Computed values

MoAlB MAB phase, spin-orbit: if heavy | phonons alone in r2SCAN, at 300 K | resistivity due to phonon scattering at room temperature, calculated with the r2SCAN functional and any correction for spin-orbit interaction 21.54 μΩ·cm | r2SCAN electron mean free path at room temperature, including any spin-orbit correction 12.1 nm
tetragonal bismuthyl chloride (P4/nmm, no. 129) | HSE06 | theoretical direct band gap 4.12 eV [expt.: smallest direct gap 3.5 eV (298 K, optical absorption)]
PrNi2B2C (I4/mmm, no. 139) | r2SCAN | heat of formation -0.5 eV atom⁻¹
c-trizirconium tetranitride (I-43d, no. 220) | r2SCAN | theoretical density 7.04 g cm⁻³ | energy above the convex hull of competing phases 61 meV per atom | E_coh 6.91 eV atom⁻¹ [expt.: density 7.15 g/cm³ (cubic (c-Zr3N4))]
LiBC (R3m) | vdW-DF3-opt2 | theoretical density 2.03 g cm⁻³
NaCaTi3NbV2Co6Sb8 (Pm, no. 6), temperature: 300 | Boltzmann equation in PET-MAD, on a structure that the potential relaxed and DFT didn't | mean lattice thermal conductivity κ_L at room temperature (BTE, machine learning potential) 3.96 W m⁻¹ K⁻¹ | lattice thermal conductivity along the most conductive direction at room temperature from the Boltzmann transport equation with a machine-learned potential 5.39 W m⁻¹ K⁻¹ | lattice thermal conductivity along the least conductive direction at room temperature (BTE, machine-learned potential) 1.41 W m⁻¹ K⁻¹ | κ_L anisotropy (max/min) at room temperature from the phonon BTE with an ML potential 3.82 | Tr(κ_L)/3 of the isotope-pure crystal at room temperature from the phonon Boltzmann equation with an ML interatomic potential 3.98 W m⁻¹ K⁻¹ | average phonon broadening relative to mode frequency at room temperature from the BTE with a machine-learning force field 0.93 %
Nb2O3F3 (R-3m) | r2SCAN+rVV10 | net spin moment 0.0 μ_B/atom
Ca4ZrN3 (calcium zirconium nitride) (P21/m, no. 11) | r2SCAN | theoretical density 3.15 g cm⁻³ | energy above the convex hull of competing phases 47 meV per atom | E_coh 4.72 eV atom⁻¹ | total density of states (TDOS) at E_F 0.31 per eV per atom
SrLaMoTcO6 (P21) | r2SCAN+U | shear modulus G 75 GPa | elastic modulus 198 GPa
ZnNi9O10 (zinc nickel oxide) (P-1, no. 2) | r2SCAN+U | bulk modulus B 211 GPa
RbCu3O2 (rubidium copper oxide) (C2/m, no. 12) | HSE06 | theoretical direct band gap 2.43 eV | theoretical density 4.14 g cm⁻³ | energy above the convex hull of competing phases 8 meV per atom
CaBiTiNbO6 (R3, no. 146) | r2SCAN, from the optical spectrum | intraband plasma frequency 2.27 eV
Sc3B4O (R-3m, no. 166), (01-15) slab | r2SCAN | workfunction 3.2 eV
beryllium diphosphide (Pna21, no. 33) | DD-r2SCANH | DD-r2SCANH minimum direct gap minus fundamental gap 0.50 eV
Sn4Sb (I41/a) | r2SCAN | V/N 37 Å³ per atom
K2MgSb (P4/nmm) | PBEsol | bulk modulus B 11 GPa